formula	space group	method	formation energy from the elements [eV atom⁻¹]	expt.
AgNb3O10Pb2	Cm, No. 8	HSEsol	-2.2	-
ordered FeSb0.5As1.5	P2_1, No. 4	r2SCAN+rVV10	-0.1	-
CuN8Zn3Zr4	Cm, No. 8	r2SCAN meta-GGA	-1.0	-
CaGeO5Si	C2/c, No. 15	r2SCAN meta-GGA	-2.7	-
Al6Ni9Si10	R3m, No. 160	r2SCAN meta-GGA	-0.5	-
Al4CuF16H15N4	P1, No. 1	r2SCAN meta-GGA	-2.1	-
Ga4O16Ti7	R-3m, No. 166	r2SCAN meta-GGA	-2.7	-
bismuthinite (Bi2S3)	Pnma, No. 62	r2SCAN+rVV10	-0.5	formation enthalpy -143.1 kJ/mol (bismuthinite)
RbScTe2	R-3m, No. 166	r2SCAN+rVV10	-1.5	-
AlFe6Si	Fm-3m, No. 225	r2SCAN meta-GGA	-0.2	-
CsCl-type MgPd	Pm-3m, No. 221	r2SCAN meta-GGA	-0.7	-
HgInPSe	Pmn2_1, No. 31	r2SCAN meta-GGA	-0.3	-
Mg3O6W	P2_1/c, No. 14	HSE06 hybrid DFT	-2.5	-
C5Sn3Ta3V4	R3m, No. 160	r2SCAN meta-GGA	-0.4	-
Ag2AlInTe4	I-4, No. 82	r2SCAN+rVV10	-0.4	-
Al4As6Ga2H	P1, No. 1	r2SCAN+rVV10	-0.4	-
Cs2Si2Te6Ti	C2/m, No. 12	r2SCAN+rVV10	-0.7	-
Ac2BaSbTe2	P-3m1, No. 164	r2SCAN+rVV10	-1.8	-
Co2Mn4O11	P-1, No. 2	r2SCAN meta-GGA	-1.8	-
FIrO15Pt7	P3_2, No. 145	B3LYP	-0.5	-
As8Sr3Te3	C2/m, No. 12	r2SCAN+rVV10	-0.8	-
CsTbS2	R-3m	r2SCAN+rVV10	-2.2	-
Be3CuScZn	P-6m2, No. 187	r2SCAN meta-GGA	-0.2	-
Ba6Mg2CrTaMo2O18	Immm	r2SCAN+U	-3.0	-